With DFT (r2SCAN), we obtain for tetragonal AsIn2La5 [I4/mcm, tetragonal] a lattice parameter a of 8.799 Å and a cell parameter along the c axis of 12.73 Å.
Calculations on Ca4AuBi3 [P4/mmm] with DFT (r2SCAN) yield a lattice parameter a of 5.317 Å and a cell parameter along the c axis of 8.222 Å.
With r2SCAN+D3(BJ), we obtain for antimony-site gallium (site 2 of 3) in trigonal SbTe [P-3m1, trigonal] (with 16.7% gallium) a lattice parameter a of 4.226 Å, a cell parameter along the c axis of 24.07 Å, a ⟨d⟩ from the doped site to its 6 NNs of 2.902 Å and a relative change in volume per atom of -3.538 %.
With hybrid DFT (HSE06), we obtain for O substituting for F (6-fold site) in K2ZnF4 [I4/mmm] (1 in 20) a lattice parameter a of 4.094 Å, a cell parameter along the c axis of 13.16 Å, a ⟨d⟩ from the doped site to its 2 NNs of 2.018 Å and a relative change in volume per atom of 0.479 %.